DFT results

1. perovskite Sc₃AlN: DFT-r2SCAN fully quasi-harmonic mean linear thermal expansivity at T = 300 K computed with r2SCAN 8.2 10⁻⁶/K, magnitude of negative relative to positive mode contributions to the thermal expansion coefficient at 300 K (r2SCAN) 0.0 %
2. CsSrBiO₃ [P-3m1, #164]: DD-r2SCANH with spin-orbit coupling DD-r2SCANH minimum direct gap minus fundamental gap 0.18 eV
3. bismuth phosphate [C2, #5], gap: HSE06: the Bethe-Salpeter equation (on r2SCAN's bands, from HSE06's gap) optical gap (first bright exciton, based on the HSE06 fundamental gap) 4.67 eV
4. Na2Li4Br3Cl3 [P4mm]: DFT-r2SCAN (remark: without LO-TO splitting) maximum zone-center phonon frequency (no LO-TO splitting) 348 cm⁻¹
5. Cs2PtSb2 [Cmcm]: DFT-HSE06 calculated electronic band gap 1.24 eV
6. CsBa₂Br₄Cl [I4/mcm, #140]: r2SCAN+rVV10 (remark: without LO-TO splitting) maximum zone-center phonon frequency (no LO-TO splitting) 154 cm⁻¹
7. InGeSbSe₄ [R3m, #160]: r2SCAN+rVV10 formation enthalpy -0.39 eV per atom
8. Li4MoPtSi2 [P-4m2]: DFT-r2SCAN magnetization M 0.00 μ_B/atom
9. vanadium(V) oxide [C2/m, #12]: r2SCAN+rVV10 ρ_calc 3.46 g/cc, cohesive energy 5.90 eV per atom; vs measured: V2O5 (Pmmn): cohesive energy 5.56 eV per atom; V2O5 (rhombic, Pmmn): density 3.357 g/cm³ (291 K)
10. K₂NaGaP₂ [Ibam, #72]: r2SCAN+rVV10 ρ_calc 2.59 g/cc, formation energy with respect to competing phases -50 meV per atom, cohesive energy 2.79 eV per atom; vs measured: density 2.521 g/cm³ (orthorhombic, X-ray density)
11. AlGeTe3 [C2/m]: DFT-HSE06 calculated electronic band gap 1.72 eV
12. beryllium oxide [Pnnm, #58], temperature: 300, bands: hse06, carriers: holes, doping: 19: r2SCAN's bands fitted to HSE06's (with spin-orbit coupling) E_CBM − E_VBM of the bands used (HSE06+SOC) 9.40 eV
13. sodium antimony disulfide [R-3m, #166]: PBEsol, of the electrons alone, at long wavelengths n 3.128, refractive index anisotropy (Δn) 1.036
14. LiCd2SbI2 [I-4m2]: r2SCAN+rVV10 calculated electronic band gap 1.38 eV
15. Nb₃Be₂B₂ [Immm, #71]: isotropic Eliashberg theory in PBEsol Tc (isotropic Migdal–Eliashberg) 0.0 K
16. Ba₃Al₂Sn₂ [Immm, #71]: DFT-PBEsol ρph(300 K) along the most conductive axis 44.90 uOhm cm, ρ_max/ρ_min over crystal directions 15.25, phonon-limited electrical resistivity at 77 K from the Ziman formula 17.53 uOhm cm, temperature coefficient of resistivity (TCR) due to electron-phonon scattering at 300 K 0.35 % per K, τ_Drude(300 K) 13.0 fs, PBEsol plasma energy 2.06 eV
17. TlCuMgTe₂ [I-4m2, #119]: DFT-r2SCAN electronic part of the relative permittivity (εel) 9.36
18. IrZn [C2/m, #12]: DFT-r2SCAN calculated electronic band gap 0.00 eV
19. LaGa₂Al₂ [I4/mmm, #139]: DFT-r2SCAN ρph(300 K) along the best-conducting direction (r2SCAN) 15.92 uOhm cm, resistivity anisotropy ρ_max/ρ_min (r2SCAN) 1.55, phonon-limited electrical resistivity at 77 K from the Ziman formula 3.44 uOhm cm, temperature coefficient of the phonon-limited resistivity at 300 K in r2SCAN 0.362 % per K, Drude relaxation time at 300 K (r2SCAN) 8.4 fs, r2SCAN plasma frequency 5.28 eV
20. 2H-WSeS [P63mc], carriers: holes: full matrix elements in PBEsol, on HSE06's bands mobility of holes computed using the full matrix elements 440 cm² V⁻¹ s⁻¹
21. SrMn2Sb2 [P-3m1]: DFT-r2SCAN average electron effective mass 0.79 m₀
22. CsBiOSe [Cmc2₁, #36]: DFT-HSE06 magnetization M 0.00 μ_B/atom
23. Ca₃Sc₂Ti₃O₁₂ [P1, #1]: DFT-r2SCAN static dielectric constant κ 56.6
24. PbPtO₃ [Cmcm, #63]: a learned potential, which relaxed it where DFT didn't MLIP equilibrium volume V0 12.81 A^3/atom, formation energy E_f from a purely MLIP-based relaxation -0.824 eV per atom, distance to the convex hull for the structure optimised solely with a machine-learnt potential 23 meV per atom
25. SrWO₃ [Pm-3m, #221]: DFT-r2SCAN √⟨v_F²⟩ 5.19 10⁵ m/s
26. SrPd₂As₂ [I4/mmm, #139]: phonons alone in PBEsol, at 300 K electronic mean free path ℓ at T = 300 K 5.5 nm
27. BaAgTeBr [P4/nmm, #129]: r2SCAN+rVV10 ρ_calc 6.23 g/cc, formation energy with respect to competing phases 44 meV per atom, cohesive energy 3.83 eV per atom
28. HoPd₂Si₂ [I4/mmm, #139]: DFT-r2SCAN ρ_calc 8.57 g/cc, formation energy with respect to competing phases -76 meV per atom, D(EF) 0.43 per eV per atom
29. Y₃Pd [Pnma, #62]: DFT-r2SCAN maximum local moment m_max 0.07 Bohr magnetons, spontaneous magnetization 0.07 T, abs((N_↑ − N_↓)/(N_↑ + N_↓)) at EF 7 %
30. RbTlWO₄ [C2/c, #15]: r2SCAN, of the electrons alone, at long wavelengths n 1.787, refractive index anisotropy (Δn) 0.116
31. CaFe₂P₂ [I4/mmm, #139]: DFT-PBE ρ_calc 4.88 g/cc, formation energy with respect to competing phases -101 meV per atom, cohesive energy 4.60 eV per atom, D(EF) 0.38 per eV per atom
32. BaOs2B2 [I4/mmm]: r2SCAN+rVV10 magnetization M 0.00 μ_B/atom